When the (Mg_Zr–v_O) defect complex in monoclinic zirconium oxide (most favourable atomic arrangement for each defect charge) is calculated with r2SCAN meta-GGA (remark: not checked against measurements), the relaxation volume at charge -2, Fermi level at the top of the valence band is 0.5 Å³, the defect relaxation volume in charge state -2 at EF = E_CBM is 0.2 Å³, the strain derivative of the defect formation energy, dE_f/dε, for biaxial tension in the (001) plane, q = -2, EF at the VBM is -69 meV/% and the slope of defect formation energy vs. tensile strain, uniaxial stress along [100], charge -2, Fermi level at the valence band edge is -81 meV/%. When an ordered monolayer of the carboxylic acid C9H18O2 (R-COOH → RCOO* + H*, R = octyl, H* on a surface anion) on clean alpha-Al2O3 (0001) is calculated with optB88-vdW on rev-vdW-DF2 geometries (remark: not checked against measurements; a small difference, which magnifies errors), the reaction energy per additional molecule as coverage goes from 2.56 to 3.41 nm⁻² (negative if favourable) is -3.6 eV and the reaction energy per additional molecule as coverage goes from 3.41 to 5.11 nm⁻² (negative if favourable) is -2.9 eV. When the gas-phase dissociative electron attachment e⁻ + MoCl4(PMe3) → MoCl3(PMe3) + Cl⁻ is calculated with ωB97M-V//ωB97X-D3(BJ) (remark: not checked against measurements; a ground state's spin is unsure), the 0 K thermochemical threshold energy is -0.29 eV. We ran r2SCAN+rVV10 on InCl3 adsorbed on bare amorphous InGaZnO4 (coverage 0.86 per nm², intact) (remark: one small patch, and a learned potential made the glass) and found that its E_def(surface) is 0.83 eV, its deformation energy of the adsorbate is 1.51 eV, its interaction energy of the strained adsorbate and surface in the distortion/interaction analysis is -5.89 eV, its non-local dispersion part of the adsorption energy is -0.48 eV, its adsorption-induced change in zero-point energy is 0.03 eV and its highest harmonic ν̃ of the adsorbate is 357 cm-1.